Calculated properties

monolayer BiOCl stacked on monolayer PtSeS by HSE06 with r²SCAN's spin-orbit shift → calculated Eg(bottom layer) 2.11 eV, calculated Eg(top layer) 3.51 eV
monolayer WSe₂ stacked on monolayer ZrNI by HSE06 with r²SCAN's spin-orbit shift → calculated Eg(bottom layer) 1.17 eV, calculated Eg(top layer) 1.72 eV